At the r2SCAN+rVV10 level, amorphous As48In17Se35 (remark: a learned potential made the glass) shows a harmonic heat capacity (500 K) of 0.295 J/(g K) and a harmonic heat capacity (600 K) of 0.297 J/(g K).
According to r2SCAN+rVV10, titanium bismuth oxide glass (Bi/(Ti+Bi) = 0.18) (remark: a learned potential made the glass) has a harmonic heat capacity (500 K) of 0.602 J/(g K) and a harmonic heat capacity (600 K) of 0.623 J/(g K).
According to r2SCAN+rVV10, Ge–Te–Se glass (39 at.% Ge, 7 at.% Te and 54 at.% Se) (remark: a learned potential made the glass) has a harmonic heat capacity (100 K) of 0.215 J/(g K), a harmonic heat capacity (150 K) of 0.257 J/(g K), a harmonic heat capacity (200 K) of 0.278 J/(g K), a harmonic heat capacity (250 K) of 0.289 J/(g K), a harmonic heat capacity (300 K) of 0.296 J/(g K) and a harmonic heat capacity (400 K) of 0.303 J/(g K).
According to r2SCAN+rVV10, amorphous Ge17Sb11Te72 (remark: a learned potential made the glass) has a harmonic heat capacity (100 K) of 0.174 J/(g K), a harmonic heat capacity (150 K) of 0.193 J/(g K), a harmonic heat capacity (200 K) of 0.201 J/(g K), a harmonic heat capacity (250 K) of 0.205 J/(g K), a harmonic heat capacity (300 K) of 0.207 J/(g K) and a harmonic heat capacity (400 K) of 0.209 J/(g K).